First-principles data

Task: estimate the GGA-PBEsol result for Al1 N5 Sc2 Y2 (Cm) (ε = -3.6% along [100], all other strain components zero) (remark: doubtful: the gap is so narrow that the bands may be inverted).
Answer: harmonic mean of the directional hole effective masses 0.472 m₀

Task: estimate the CHGNet 0.3.0 (machine-learned potential) result for MgZnO2 (R-3m).
Answer: volume per atom 9.9 A^3/atom